Computed values

NbRu3Si2 (space group P4/mmm), neutral Ru-on-Si antisite, 24-atom cell, from the pure elements by PET-OMat-S (machine-learned potential) => formation energy 2.44 eV
AlFe2Cr (space group P4/mmm, no. 123), Al_Cr^{0}, 32 atoms per supercell, pure elements as reference by r²SCAN+rVV10 (remark: doubtful: the cells may be in different spin or electronic states, so their differences needn't come from the stated change) => formation energy -1.74 eV
KRb4H5 (space group R-3m, no. 166), V_H^{0} (site 2 of 3), 40 atoms per supercell, pure elements as reference by PBEsol => formation energy 0.94 eV
AgLa2Si (space group P2_1/m, no. 11), Si_i^{0}, 32 atoms per supercell, pure elements as reference by PBEsol => formation energy -0.24 eV
AlGa3Rh4La2 (space group P-4m2, no. 115), Al_Rh^{0} (site 1 of 3), 30 atoms per supercell, pure elements as reference by PBEsol => formation energy 1.09 eV
InSb2Se3 (space group P-3m1, no. 164), Sb_i^{0}, 48 atoms per supercell, pure elements as reference by rVV10 (remark: doubtful) => formation energy 2.15 eV
Ga2Hf5Sb (space group Fmmm, no. 69), Hf_i^{0}, 32 atoms per supercell, pure elements as reference by PET-MAD-S 1.6 (machine-learned potential) => formation energy 4.43 eV
Ta2PtSe6, Pt_Se^{0} (site 2 of 3) in a sheet, 27 atoms per supercell, pure elements as reference by HSE06 (remark: doubtful: it includes the strain energy of another functional's geometry) => formation energy 1.73 eV